Computed values

Q: What does DFT-PBEsol give for Ti3Pd2PtIn3 [#189]?
A: The computed band gap is 0.0 eV.

Task: estimate the DFT-r2SCAN result for O incorporated on the N sublattice (next to 3 Mo and 3 Ru) in Mo2CrRuN4 [#164] (1 out of 16).
Answer: lattice constant a 2.873 Å, lattice constant c 11.02 Å, mean distance from the doped site to its 6 nearest neighbours 2.283 Å and change in volume per atom 3.560 %

Q: What does optB86b-vdW give for the Sc2CSe(11-20) surface [#160] (5.6 Å thick film)?
A: The electron affinity is 3.2 eV.

Task: estimate the DFT-PBEsol result for the Sr2FeMoO6(100) surface [#87] (11.0 Å thick film).
Answer: net magnetic moment 0.4 μB per atom

Q: What does HSE06+D3 give for ZrSn2SSe5 [Cm]?
A: The computed smallest direct gap is 1.318 eV.

Task: estimate the DFT-r2SCAN result for Al incorporated on the Ga sublattice in AgCd2GaTe4 [#121] (1 out of 4).
Answer: substitution energy -0.4 eV

Task: estimate the DFT-HSE06 result for a neutral N vacancy (next to 2 Al, 2 In and 2 Sc) in Sc4In2AlN7 [C2/m] (42-atom cell, from the pure elements) (remark: doubtful: it includes the strain energy of another functional's geometry).
Answer: formation energy 2.9 eV

Task: estimate the DFT-HSE06 result for ZrAu [#123].
Answer: density of states within about 0.2 eV of the Fermi level 0.884 states/eV per atom and mean Fermi velocity 6.191 10⁵ m/s

Q: What does DFT-r2SCAN give for C incorporated on the N sublattice in Zr3SnN [#63] (1 out of 6)?
A: The density of states within about 0.4 eV of the Fermi level is 0.473 states/eV per atom.

Q: What does DFT-r2SCAN give for Y6IrO12 [R-3]?
A: The largest spin moment on one atom is 1.667 μB.

Q: What does PET-OMat-S (machine-learned potential) give for the Pu2Pd2In(101) surface [#127] (3.5 Å thick film) (remark: not the ground state)?
A: The surface energy is 1.0 J/m².

Q: What does DFT-HSE06 give for the SrSiAs2(110) surface [#122] (5.0 Å thick film)?
A: The ionization potential is 4.8 eV.